Simulation summary

At the r2SCAN meta-GGA level, the CaLaInSnO6(010) surface (Pc) shows an ionization potential of 6.38 eV.
According to r2SCAN+rVV10, the (103) surface of K16Hg5Te8 (P4/mmm) has a surface energy of 0.31 J/m2.
At the r2SCAN meta-GGA level, Cs2Li2SiO4 (P-1) shows a formation energy of -2.37 eV/atom.
According to r2SCAN+rVV10, Hf6Al3Ge4Si3Te2 (I-4m2) has a formation energy of -0.58 eV/atom.
According to r2SCAN meta-GGA, the thorium cobalt silicide Th7Co4Si9 (P-6) has a largest atomic moment of 1.17 μB, a magnetisation of 0.00 T, a size of the spin polarisation at Fermi level of 0.00 % and a lead of parallel spins over the best other order of -13 meV per magnetic atom.
According to r2SCAN meta-GGA, the (02-21) surface of La3ThRu6Os2 (R-3m) (remark: on (02−21), C next to La and Ru, H to Ru and Th) has an energy of CH4's fragments side by side in r2SCAN of -1.12 eV.
According to vdW-DF3-opt2, the indium gallium selenide InGa2Se3 (P-31m) has a computed band gap of 0.15 eV.
At the band alignment in G0W0 (on r2SCAN's bands) level, the (10-14) surface of KLuO2 (R-3m) shows an electron affinity by G0W0 of -0.62 eV.
In experiments on As4S5 (P21/m), the density is 3.385 g/cm³ (uzonite). According to r2SCAN+rVV10, As4S5 (P2_1/m) has a density of 3.36 g/cm³, an energy above competing phases of 9 meV/atom and a cohesive energy of 3.23 eV/atom.
At the r2SCAN meta-GGA level, the cesium rhodium aluminum arsenide CsRh16Al12As4 (P4/mmm) shows a density of 7.10 g/cm³, an energy above competing phases of 89 meV/atom, a cohesive energy of 5.25 eV/atom and a states at Fermi level of 0.35 per eV per atom.
According to r2SCAN meta-GGA, ScHfVAl3 intermetallic (R3m) has a largest atomic moment of 1.97 μB, a magnetisation of 0.00 T, a size of the spin polarisation at Fermi level of 0.00 % and a lead of parallel spins over the best other order of -193 meV per magnetic atom.
According to RPBE, the Ta4GaSiB4(010) surface (P2/c) (slab: large) has an adsorption energy of CO by RPBE of -0.42 eV.
As measured, La2Te3 (I-43d) has a formation enthalpy of -724 kJ/mol, or -1.5 eV/atom (298 K). At the r2SCAN+rVV10 level, the lanthanum telluride La2Te3 (Fddd) shows a formation energy of -1.79 eV/atom.
According to r2SCAN meta-GGA, the (100) facet of niobium nickel silicide Nb3Ni2Si (Imma) (non-spin-polarized) has a surface energy of 2.40 J/m2.
At the r2SCAN meta-GGA level, La2Ta2O7I2 (P4_2/m) shows a formation energy of -3.01 eV/atom.
At the r2SCAN+rVV10 level, Fr (Im-3m) (non-spin-polarized) shows a formation energy of 0.00 eV/atom.